First-principles data

[r2SCAN ΔSCF on r2SCAN+rVV10 geometries] Mo(110), with half a layer of O in threefold hollows (2×1), surface Mo atom (bonded to 2 O and 10 Mo, and to Cl of the adsorbate; 1.1 Å below the adsorbate-free surface's top heavy atom) beside reacted SiHCl3 (split into Cl2HSi (on O) and Cl (on Mo)), coverage 0.89 per nm² (remark: its lab check passed, but had no case like this; other products may be lower): core-level Mo 3d5/2 binding energy (from the Fermi level, calibrated to one measured line) = 228.30 eV, core-level Mo 3d5/2 binding-energy shift (relative to the substrate's own line) = 0.41 eV, initial-state part of the Mo 3d5/2 shift (relative to the substrate's own line) = 0.55 eV, final-state (screening) part of the Mo 3d5/2 shift (relative to the substrate's own line) = -0.14 eV